Computed values

## bare β-Si3N4(10-10), Si atom (bonded to 3 C and Cl) of intact adsorbed SiMe3Cl, coverage 0.76 per nm²
PBEsol ΔSCF on r²SCAN+rVV10 geometries results
remark: not checked against measurements; at best metastable, as a reacted form is lower
Si 2p3/2 binding energy minus that of Si bonded to 3 C and one Cl in Si(CH3)3Cl gas: 0.78 eV

## Al₃GaP₄ [P4̄3m, No. 215], Zr substitutional on Ga, an ordered alloy
DD-RSH-CAM results
remark: a further charge may be stable; this method missed its lab check
highest stable charge state: 1 e
lowest stable charge state: 0.00 e

## conversion of adsorbed Al(C₂H₅)₃F and adsorbed RuF₄ into adsorbed Al(C₂H₅)₂F and adsorbed Ru(C₂H₅)F₄ on Al/Ru-terminated RuAl(110)
harmonic transition-state theory on r²SCAN+rVV10//rev-vdW-DF2 results
remark: the same calculation in rev-vdW-DF2 missed its lab check on barriers; a bond is so stretched that an adsorbate may be little more than its pieces; the energy of spin polarization is rev-vdW-DF2's; the barrier may be far too high, as the path may not begin at the reactant's lowest pose; the path's real top is probably higher; only an estimate, as no saddle converged; the slab's lower magnetic state isn't used; further bonds break past the saddle
200 °C forward rate constant per site at unit coverages, log10(k/s⁻¹): -4.8
300 °C forward rate constant per site at unit coverages, log10(k/s⁻¹): -1.5
400 °C forward rate constant per site at unit coverages, log10(k/s⁻¹): 0.8

## an adlayer of dmap on Al-terminated NiAl(100), 1.49 nm² cell, dmap: 1-dimethylamino-2-propoxide
rev-vdW-DF2 results
work function for an areal density of 0.7 adsorbates per nm²: 3.23 eV
mean atoms-in-molecules (Bader) net charge per adsorbate at 0.7 per square nanometre: -1.09 e
work function for an areal density of 1.3 adsorbates per nm²: 2.50 eV
mean atoms-in-molecules (Bader) net charge per adsorbate at 1.3 per square nanometre: -1.14 e
work function for an areal density of 2.0 adsorbates per nm²: 2.20 eV
mean atoms-in-molecules (Bader) net charge per adsorbate at 2.0 per square nanometre: -1.09 e

## reaction Ir(C2H4)2(acac)* → Ir(C2H4)2* + acac* on Ir(211) precovered with 4.4 Al per nm², 1.82 nm² cell, acac: acetylacetonate
harmonic transition-state theory on r²SCAN+rVV10//rev-vdW-DF2 results
remark: the same calculation in rev-vdW-DF2 missed its lab check on clean surfaces' barriers; an adsorbed state may be short-lived; the barrier may be far too high, as the path may not begin at the reactant's lowest pose; no saddle was found on the path; may be too fast, as any rise to the separated fragments isn't counted
log₁₀ of the forward rate constant kf (s⁻¹) at 200 °C: 9.5
log₁₀ of the forward rate constant kf (s⁻¹) at 300 °C: 10.6
log₁₀ of the forward rate constant kf (s⁻¹) at 400 °C: 11.4

## amorphous In-Ga-Zn oxide (In:Ga:Zn = 2:3:1), In atom (with a share of the trapped electrons; neighbours O at 2.17, 2.17, 2.18 and 2.34 Å; nearest metal In at 2.80 Å; 4.26 Å from the defect) at an O vacancy holding one H (charge -1; as H on metal; the missing O was bonded to 3 In and 1 Ga; nearest metals Ga at 2.0 Å, In at 2.3 Å, In at 2.3 Å, In at 2.4 Å and Ga at 2.8 Å)
LAK on r²SCAN geometries results
remark: such values missed their lab check, which had only other elements; a learned potential made the glass; it may ionize in a larger cell; metals trap two of the electrons, and in HSE06 such forms are almost never as stable as charge +1; includes a lasting rearrangement of the glass
nuclear quadrupole interaction constant C_Q(¹¹⁵In): -230 MHz
quadrupolar asymmetry: 0.59

## W substituting for Cu at the coincidence interface of Al-terminated θ-CuAl2(001) with N-terminated WC-type TaN(0001), one solute atom per 1.08 nm², matched at 3:15 surface cells, rotated by 15°, TaN strained by 0.1% and -3.7%
RPBE results
remark: not checked against measurements; an idealized interface, with no sites tried inside the TaN
ΔE_seg for the lowest-energy segregation site, bulk CuAl₂ substitutional reference (negative = attractive): -0.91 eV

## pre-reaction complex of the gas-phase protolysis RuOF₄ + CH₃OH → RuO(CH₃O)F₃ + HF, singlet
ωB97X-D3(BJ) results
S − ΣS(free reactants) at 298 K, 1 bar: -145.5 J/(mol K)
Hirshfeld charge of the first reactant fragment: -0.15 e

## adsorbate-free Ti(0001) surface, ordered monolayer of the carboxylic acid C11H5F17O2 (R-COOH → RCOO* + ½ H2, R = 1H,1H,2H,2H-perfluorodecyl), 2.25 molecules per nm², 1 per cell
rev-vdW-DF2 results
remark: r2SCAN+rVV10's magnetism here may be an artefact; a carboxylate has bent over, and binds through its carbon too; without spin, though the layer may be magnetic
N_gauche in the tails: 0 per cell
mean number of adsorbate–substrate bonds: 9 per molecule
average adsorbate–substrate bond length d(O–Ti): 2.10 Å
average adsorbate–substrate bond length d(C–Ti): 2.39 Å

## corundum (Al₂O₃), defect pair of a vacant O site and a Zn substitutional on Al, charge 0, spin 1/2, about C1 symmetry, nucleus: O with 4 Al at 1.87 to 1.98 Å, 3.9 Å from the atom with the most spin
DFT-HSE06 results
isotropic ¹⁷O hyperfine constant A_iso: -23.1 MHz
¹⁷O anisotropic HFCC A_aniso (A∥ = A_iso + 2A_aniso): -4.57 MHz
¹⁷O quadrupole coupling constant: 2.61 MHz
η_EFG: 0.37
atomic spin population (Voronoi partitioning): 0.038 electrons
s-projected spin magnetization within the atom's PAW sphere: 0.003 electrons

## oxygen vacancy with incorporated chlorine near the interface between amorphous ZrO₂ and the amorphous Al₂O₃ beneath it, 0.1 Å into the amorphous Al2O3 from interface 1
DFT-r2SCAN results
remark: one site in one model; shallow levels aren't counted
stable charge state q at EF = EV (amorphous ZrO₂): 1 e
stable charge state with the Fermi level at the conduction band minimum of a-ZrO₂: 0.00 e

## interstitial H near the interface of pseudomorphic Si on Si0.75Ge0.25(001), 2.7 Å into the Si0.75Ge0.25 from interface 1, bonded to 2 Si at charge +1, bonded to 1 Si at charge -1
HISS results
remark: one site in one model; the same calculation in HSE06 missed its lab check
effective correlation energy U (negative for negative-U behavior), charge state 0: -0.26 eV

## O/WSi₂(112) (tetragonal, Si termination, F precoverage 9.6 nm⁻²), 1.24 nm² cell
optB88-vdW//rev-vdW-DF2 results
remark: the same calculation in rev-vdW-DF2 missed its lab check on clean surfaces; the surface itself rearranges; may include a further rebuilding of the surface
E_form using H₂O gas and H₂ gas as references: -1.48 eV
change in adsorbate binding energy from the clean surface (positive = weakened, negative = strengthened): -0.41 eV

## ZrHfO₄ [Pc, No. 7], defect pair of an Y substitutional on Zr and a La substitutional on Hf, polar orthorhombic phase, Hf and Zr in alternate (001) planes, charge 0, atom: Y with 7 O at 2.19 to 2.35 Å, part of the defect
PBEsol ΔSCF on r²SCAN geometries results
remark: such values missed their lab check, which had only other elements
Y 3d BE shift referenced to the yttrium-on-hafnium defect with charge -1: 0.27 eV

## monoclinic ZrO2 [P21/c], Al on Zr's site next to C on O's site, charge 0, spin 1/2, on the O site with 3 Zr at a mean 2.09 Å, about C1 symmetry
DD-PBE0 on HSE06 geometries results
remark: this charge is never the stable one
total spin population on the Al atoms: 0.01 electrons
total spin population on the C atoms: 0.72 electrons
total spin population on the O atoms: 0.21 electrons
total spin population on the Zr atoms: 0.06 electrons

## crystalline InAlP₂ (P-4m2) with 6.8×10²⁰ cm⁻³ of Si impurities at 6.25% In-site occupancy, ordered alloy, periodic array of neutral dopants, at the undoped r2SCAN lattice, no spin-orbit coupling
HSE06 on r²SCAN geometries results
remark: this method missed its lab check; the sampled k-points may miss some valleys
Fermi level position above the VBM: 2.477 eV
m*_opt (electrons): 0.440 m0
bare free-carrier plasmon energy: 1.46 eV